{"formula": "amorphous ternary oxide containing gallium and zinc in a mole ratio of 1 to 1", "case": "Zn atom (neighbours O at 1.97, 2.00, 2.04, 2.11 and 2.24 Å; nearest metal Ga at 2.86 Å), pristine, quenched model 2", "xc": "r2SCAN meta-GGA", "remark": "not checked against measurements; a learned potential made the glass", "initial-state ΔBE(Zn 1s) vs. the Zn mean in the defect-free film [eV]": -0.60}